Computed values

Q: What does r²SCAN give for monoclinic ordered Mg₀.₅Zn₀.₅GeO₃ [C2/c] (T = 300 K)?
A: The cubic forces at classical thermal displacements percent of harmonic is 15, the four phonon percent of heat carrying phonons scattering is 10 and the tunnelling percent of conductivity is 8.